GGA-PBEsol predicts that Pt<sub>5</sub>PdCo<sub>6</sub> (Immm) (+0.8% equibiaxial strain in (001)) has a first-shell Pd bond distance (max.) of 2.645 Å and a relative change in the (001) interplanar spacing of -0.857 %.
r²SCAN predicts that MnCoPd<sub>2</sub>Ni<sub>8</sub> (P-1) (+0.8% equibiaxial strain in (001)) has a first-shell Pd bond distance (max.) of 2.626 Å and a relative change in the (001) interplanar spacing of -0.543 %.